## surface-hydroxylated m-ZrO₂(001) (7.5 OH_br/nm²), surface Zr atom (bonded to 6 O, and to O of the adsorbate; 1.1 Å below the adsorbate-free surface's top heavy atom) beside the adsorbed product of the step O-HfCl3* + H2O → O-HfCl2(OH)* + HCl (earlier: HfCl4 binds at O-H and loses Cl as HCl), coverage 0.93 per nm²
r2SCAN ΔSCF on r2SCAN+rVV10 geometries results
remark: its lab check passed, but had no case like this; the product may have lower forms; less sure for a transition metal in a compound
Zr 3d5/2 chemical shift referenced to the substrate's own Zr 3d5/2 line: 0.24 eV
Zr 3d5/2 CLS in the initial-state approximation, relative to the substrate peak: 0.07 eV
relaxation contribution to the Zr 3d5/2 chemical shift with respect to the substrate peak: 0.17 eV